CGe₃Sn₂ (P3m1)
functional: PBEsol
V/N: 22.3 Å3/atom

RbSc₅Te₈ (C2/m)
functional: PET-OMat-S (machine-learned potential)
V/N: 32.4 Å3/atom

Ge₂O₇Sc₂ (Fd3̄m)
functional: SevenNet-l3i5 (machine-learned potential)
V/N: 10.5 Å3/atom

Sr4Cu4Si7Ge (Cm)
functional: PBEsol
V/N: 18.8 Å3/atom

La4AlGa3O12 (P-1)
functional: MACE-MPA-0 (machine-learned potential)
V/N: 11.9 Å3/atom

NaLi3B4C4 (P-6m2)
functional: HSEsol
V/N: 8.1 Å3/atom

Al₂GaTi₂Zn (P2/m)
functional: HSE06
V/N: 15.5 Å3/atom

MgIn2CuAl3Ge2 (Amm2)
functional: PBEsol
V/N: 18.5 Å3/atom